Simulation summary

Compound, Space group, System, Functional, Remark, Result
an adlayer of Me-amd on Al/Cu-terminated η2-CuAl(001) (axes b < c < a), -, "1.48 nm² cell, Me-amd: N,N'-dimethylacetamidinate", r2SCAN+rVV10//rev-vdW-DF2, "not checked against measurements; the surface itself rearranges; at best metastable in rev-vdW-DF2; a forced packing, past saturation; may be far too high, as forms that rebuild the surface were set aside", "mean energy of formation per adspecies at a surface density of 4.7 nm⁻², relative to CH4(g), NH3(g) and H2(g) 4.51 eV"
H-terminated Si(110) (one H per surface Si atom), -, "etch step (*Si)(*SiH)2SiH + H2O2(g) → (*Si)(*SiH)SiH(OH) + *SiH(OH) (H2O2 breaking the Si-Si chain bond), lateral cell size: 1.25 nm²", r2SCAN+rVV10, not checked against measurements, energy change on forming the product from the separated reactants -4.08 eV
bare (0001)-oriented titanium surface, -, "N atom (in C4H10NSi; bonded to 2 C and Si) of reacted SiMe2(NMe2)2 (split into C4H10NSi (on Ti), 2 × H (on Ti) and C2H6N (on Ti)), surface coverage 0.84 nm⁻²", RPBE ΔSCF on r2SCAN+rVV10 geometries, not checked against measurements; other products may be lower; the hole is probably overscreened in this small cell, "N 1s CLS (reference: N bonded to 2 C and Si in gaseous BDMADMS, adsorbate-free surface WF added) -0.42 eV"
the reaction Al(Me-amd)Cl2* → Al(Me-amd)Cl* + Cl* on Al-terminated Ni2Al3(10-11), -, "Me-amd: N,N'-dimethylacetamidinate", rev-vdW-DF2, this method puts whole depositions too far uphill, reaction energy for separately adsorbed reactants and products -0.36 eV
gas-phase reaction SiH2I2 + HBr → SiH2BrI + HI, -, -, ωB97M-V//ωB97X-D3(BJ), -, "κ_Eckart (highest TS, 100 °C) 1.1; κ_Eckart (highest TS, 200 °C) 1; κ_Eckart (highest TS, 300 °C) 1; κ_Eckart (highest TS, 400 °C) 1"
a bilayer of ZrSSe (S-Zr-Se from the bottom) sliding from AbC AcB to AbC BaC stacking, -, "sites lettered from the bottom, anions in capitals", r2SCAN+rVV10, not checked against measurements, magnitude of the vacuum-level difference across a freestanding ZrSSe layer on this lattice 0.072 V; change in the potential step ΔV = V(vacuum above) − V(vacuum below) -77.9 mV; magnitude of ΔP_2D/2 on switching (out-of-plane dipole per unit area) 0.345 pC/m; binding energy between the layers in the AbC BaC stacking 16.24 meV Å⁻²; activation energy for interlayer sliding from AbC BaC stacking 13.59 meV per unit cell; area-normalised sliding barrier from the AbC BaC stacking 1.126 meV Å⁻²
amorphous In-Ga-Zn oxide (In:Ga:Zn = 3:1:1), -, "O atom (bonded to 2 In and 1 Ga; 2.66 Å from the defect) at an O vacancy (charge 0; the missing O was bonded to 2 In, 1 Ga and 1 Zn; nearest metals Ga at 1.4 Å, In at 2.0 Å, In at 2.2 Å, Zn at 2.6 Å and Ga at 3.2 Å)", HSE06 on r2SCAN geometries, such values missed their lab check; a learned potential made the glass; it may ionize in a larger cell, ¹⁷O QCC (C_Q) 5.64 MHz
crystalline SiGe (F-43m) containing 6.25 Mg_Si impurities per hundred Si sites (1.5×10²¹ cm⁻³), -, "ordered alloy phase, periodic dopants in the neutral charge state, lattice vectors of the r2SCAN-relaxed undoped host", r²SCAN, the same calculation in HSE06 missed its lab check, "change in conductivity effective mass on including SOC (pristine host, rigid-band model, same hole density) 3 %"
H/Ge(100)-(2×1) with H-Ge-Ge-H dimers, -, "etch step (*Ge)2(*GeH)Ge• + PF5(g) → (*Ge)2(*GeH)GeF + PF4(g) (the dangling bond taking F from PF5), lateral cell size: 1.28 nm²", r2SCAN+rVV10, "its k-points omit Γ, so the gap may be too wide", "pre-reaction highest occupied energy level of the slab with respect to vacuum -4.93 eV; E_LUMO (slab, before reaction, vs. vacuum) -4.18 eV"
C, Fd-3m, "Nb on C's site, charge 0, spin 1/2, about D2d symmetry, nucleus: Nb with 12 C at 1.89 to 2.59 Å, part of the defect and with the most spin", HSE, "transition-metal guests' couplings missed their lab check; the orbital term is left out, and may be large", axial part (A∥ − A_iso)/2 of the niobium-93 hyperfine tensor -78.6 MHz
reaction Ru(C2H5)Cp(CO)2* + O* → Ru(CH3CH)Cp(CO)2* + OH* on Ru(10-15) precovered with 5.9 O per nm², -, periodic surface cell of 1.69 square nanometres, rev-vdW-DF2, "this method missed its lab check on clean surfaces' barriers; the layer rearranges into a higher form than its reference, and a lower one may exist; the search may have missed a lower arrangement of the layer", activation energy Ea (reference: reactants adsorbed separately) 1.24 eV
Cl-covered α-cristobalite SiO2(101) (Cl coverage = 4.9 nm⁻²), -, "O atom (in O3; bonded to 2 O) of reacted O3 (turned into ClO3 (with Cl from the slab, on Si)), surface coverage 0.61 nm⁻²", r2SCAN ΔSCF on r2SCAN+rVV10 geometries, "its lab check passed, but had no case like this; other products may be lower", initial-state contribution to the O 1s core-level shift relative to the substrate peak 4.17 eV
bixbyite In2O3, Ia-3, "Mg on In's site next to N on O's site, charge +2, spin 1, on the In site with 6 O at a mean 2.19 Å, about C1 symmetry, nucleus: Mg with 5 O at 1.99 to 2.16 Å and 1 N at 2.33 Å, part of the defect, 2.33 Å from the atom with the most spin", HSE, the isotropic part lacks core polarization, smallest-magnitude principal value of the ²⁵Mg hyperfine tensor 1.60 MHz; ²⁵Mg principal hyperfine coupling constant of intermediate magnitude 1.92 MHz; largest-magnitude ²⁵Mg A-tensor eigenvalue 2.23 MHz
gaseous SnMe2F, -, name: fluorodimethyltin, binary-encounter-Bethe (BEB) theory on G0W0 levels//ωB97X-D3(BJ), this method missed its lab check, maximum total EI cross section 11.5 Å²
tetragonal Nb4N3, I4/mmm, "Bi solute, rich limits from the elemental reference phases or the onset of spontaneous vacancy formation, neglecting secondary compound phases", optB86b-vdW on r2SCAN geometries, the same calculation in r2SCAN missed its lab check; this route is in doubt, "activation energy for Nb-vacancy-mediated diffusion at equilibrium under Nb-rich conditions, referenced to the most stable site 5.04 eV; activation energy for Nb-vacancy-mediated diffusion at equilibrium under N-rich conditions, referenced to the most stable site 3.03 eV"
α-quartz GeO2, P3121, "Al on Ge's site next to interstitial H, charge +1, spin 1/2, about C1 symmetry, nucleus: O with 1 Al at 1.70 Å and 1 Ge at 1.73 Å, 2.7 Å from the atom with the most spin", HSE, "HSE06, which gave the structure, may spread the hole too far", p-projected spin magnetization within the atom's PAW sphere 0.106 electrons
bare β-Si3N4(10-10), -, "In atom (in CH3In; bonded to C, and to 2 N of the surface) of reacted InMe3 (split into CH3In (on N) and 2 × CH3 (on Si)), coverage 0.76 per nm²", r2SCAN+rVV10, other products may be lower, indium–carbon bond length 2.12 angstrom; length of the In-N bond to the substrate 2.09 angstrom; vertical offset Δz from the highest non-H atom of the pre-adsorption surface 1.5 angstrom
TiN, Fm-3m, "K migration by the vacancy mechanism, on Ti's site, paired with a vacancy of Ti", optB86b-vdW on r2SCAN geometries, not checked against measurements; activation energies built on it missed their lab check, "Em (3D) 3.61 eV; highest saddle-point energy for solute jumps, relative to the most stable solute–vacancy pair 2.12 eV"
anatase titania, -, "diffusion of the S(O)-Va(O) complex, path: the lowest for long-range travel, charge +2", GGA-PBEsol, a rival form or path lies close; not checked against measurements, "lowest principal component of the activation elastic dipole tensor, transition state minus the orientation average of the ground state (positive if the crystal expands) -3.2 eV; ΔP2 (ΔP1 ≤ ΔP2 ≤ ΔP3), principal values of the saddle-point elastic dipole minus the orientation-averaged ground-state dipole, positive = expansive 4.4 eV; largest principal value of the saddle-point elastic dipole tensor relative to the orientationally averaged ground-state dipole tensor (positive for lattice expansion) 7.3 eV"
elementary step Al(CH3)3* → Al(CH3)2* + CH3* on Al3Sc(111) (Al/Sc termination) precovered with 7.7 Br per nm², -, periodic surface cell of 1.16 square nanometres, harmonic transition-state theory on optB88-vdW//rev-vdW-DF2, "the same calculation in rev-vdW-DF2 missed its lab check on clean surfaces' barriers; may be too fast, as any rise to the separated fragments isn't counted", "base-10 logarithm of the forward reaction rate constant in s⁻¹ at 200 °C -10.1; base-10 logarithm of the forward reaction rate constant in s⁻¹ at 300 °C -6.7; base-10 logarithm of the forward reaction rate constant in s⁻¹ at 400 °C -4.3; log10(reaction probability per collision from the gas) at 300 °C, site blocking by the layer ignored -17.9"
wurtzite beryllia, -, "Be-site B (BBe), total magnetization (μB): 0 for q = -3, 1 for q = -4, metastable minimum for q = -3", HISS + one-dimensional multiphonon theory with HSE06 coupling, "the same atoms are lower as another defect; an unsure charge correction; the repulsion is overstated; such values missed their lab check badly, and real capture can be far faster", electron capture cross section by direct multiphonon emission at 300 K for the defect in charge state -3 1.8e-23 cm²
H interstitial in amorphous Al-Sn-Zn-O (Al:Sn:Zn = 1:2:4), -, mean across sites, HISS, "a learned potential made the glass; not checked against measurements; some of its traps are shallow in r2SCAN, and may ionise in a larger cell", "E_rel of OH next to two trapped electrons (charge -1, hydride taken as zero) -0.67 eV"
zinc-blende Si0.5Ge0.5, F-43m, "Si-site Ir (IrSi), an ordered alloy, charge 0, spin 1/2, about C3v symmetry, nucleus: Ir with 4 Ge at 2.38 to 2.39 Å, part of the defect and with the most spin", HSE, "transition-metal guests' couplings missed their lab check; much of the isotropic part may be the PAW potential's error; the PAW potential made test molecules' isotropic parts too large; the orbital term is left out, and may be large; the isotropic part lacks core polarization; in a test radical the isotropic part was over 25% off the all-electron value", iridium-193 hyperfine tensor eigenvalue closest to zero 36.1 MHz; intermediate-magnitude principal value of the ¹⁹³Ir hyperfine tensor -38.8 MHz; largest-magnitude principal component of the Ir-193 HFC tensor -38.8 MHz
C on O's site near the interface of amorphous Al2O3 on amorphous InGaZn4O7, -, 0.3 Å into the amorphous Al2O3 from interface 1, HISS, one site in one model; a metastable level in HSE06; includes a wider rearrangement of the stack; the same calculation in HSE06 missed its lab check, (+4/+3) charge transition level above the a-InGaZn4O7 VBM 2.69 eV; (+3/+2) charge transition level above the a-InGaZn4O7 VBM 2.45 eV; (-1/-2) charge transition level above the a-InGaZn4O7 VBM 3.03 eV
a-Al2O3/β-Ga2O3(-201), -, O atom (bonded to 2 Al at 1.76 to 1.78 Å with an angle of 127°; 4.8 Å from the defect's centre; 1.0 Å into the amorphous Al2O3 from the interface) at an O vacancy (charge 0; 1.0 Å into the amorphous Al2O3 from the interface) in a stack, HSE, one small model of the interface; the glass has partly ordered, "q_O (IAO, ground state) -0.90 e"
bare wurtzite ZnO(10-10), -, "ordered monolayer of the phosphonic acid C6H7O3P (R-PO(OH)2 → RPO3H* + H*, R = phenyl, H* on a surface anion), 3.98 molecules per nm², 2 per cell", r2SCAN+rVV10 on rev-vdW-DF2 geometries, "this kind of calculation missed its lab check; such changes were mostly too negative; protons moved, so the layer isn't quite the equation's product", WF shift vs. uncoated substrate (flat-band vacuum-level step) -0.48 eV
O vacancy close to the SiO2/GaN interface for the two polar orientations of GaN, -, "2.8 Å into the amorphous SiO2 from interface 2, the N face, (000-1), of GaN against SiO2, total charge 0, reaction: Si-Si + H2 → Si-H + H-Si", RPBE + transition-state theory with a kT/h prefactor, one path at one site in one model; not checked against measurements, "lg(kf/s⁻¹), ZPE-corrected, at 125 °C -6.0; lg(kf/s⁻¹), ZPE-corrected, at 400 °C 1.9; log10(k_rev/s⁻¹) with zero-point energy correction at 125 °C -14.6; log10(k_rev/s⁻¹) with zero-point energy correction at 400 °C -3.1"
interstitial O atom in the vicinity of the a-La2O3/a-SiO2 interface, -, "at a depth of 4.4 Å in amorphous La2O3 from interface 1, first shell of 2 La + 1 Si for defect charge +2 and 2 La + 1 Si for -2", HSE, one site in one model; a metastable level; includes a wider rearrangement of the stack; the defect moves or rebonds away from this site; this method missed its lab check, "(0/-1) charge transition level above the a-La2O3 VBM 2.45 eV; EC − Et (0/-1, a-La2O3) 2.28 eV; (0/-1) charge transition level above the a-SiO2 VBM 4.52 eV; EC − Et (0/-1, a-SiO2) 2.95 eV"
Ga2O3 in the amorphous state, -, "O atom (bonded to 3 Ga; 3.17 Å from the defect) at an O vacancy (charge 0; the missing O was bonded to 2 Ga; nearest metals Ga at 1.4 Å, Ga at 1.6 Å, Ga at 2.7 Å, Ga at 3.6 Å and Ga at 3.6 Å)", HSE06 on r2SCAN geometries, such values missed their lab check; a learned potential made the glass, ¹⁷O QCC (C_Q) 4.83 MHz
amorphous gallium zinc oxide with an atomic Ga:Zn ratio of 1:1, -, "Ga atom (neighbours O at 1.82, 1.84 and 1.87 Å; nearest metal Ga at 2.54 Å; 1.95 Å from the defect) with the most spin in its sphere at an O vacancy holding one H (charge 0; as H on metal; the missing O was bonded to 3 Ga; nearest metals Ga at 1.6 Å, Ga at 2.0 Å, Ga at 2.1 Å, Zn at 3.2 Å and Zn at 3.3 Å)", HSE06 on r2SCAN geometries, not checked against measurements; a learned potential made the glass; it may ionize in a larger cell; this method's Ga and In couplings were 30 to 70% too small in two measured radicals; the isotropic part lacks core polarization; this form is never the stable one in HSE06, isotropic hyperfine parameter for ⁶⁹Ga 1689 MHz; smallest-magnitude principal value of the ⁶⁹Ga hyperfine tensor 1620 MHz; intermediate-magnitude principal component of the gallium-69 hyperfine interaction 1621 MHz; largest-magnitude principal component of the gallium-69 hyperfine interaction 1825 MHz
cubic ordered Mg0.75Cd0.25Te, P-43m, "Mg-site Ta (TaMg), atomically ordered alloy", r2SCAN+rVV10, -, "d_min(Ta–Te), q = +3 2.65 angstrom; magnitude of the Ta displacement from its lattice site for defect charge +3 0.02 angstrom; d_min(Ta–Te), q = +2 2.70 angstrom; magnitude of the Ta displacement from its lattice site for defect charge +2 0.01 angstrom; d_min(Ta–Te), q = +1 2.76 angstrom; magnitude of the Ta displacement from its lattice site for defect charge +1 0.01 angstrom"
amorphous HfO2 on amorphous In3GaZn2O8, -, Hf atom (bonded to 5 O at 2.01 to 2.13 Å; 2.3 Å from the defect's centre; 1.0 Å into the amorphous HfO2 from the interface) at an O vacancy (charge 0; 0.4 Å into the amorphous HfO2 from the interface) in a stack, HSE, one small model of the interface, "q_Hf (IAO, ground state) 1.54 e"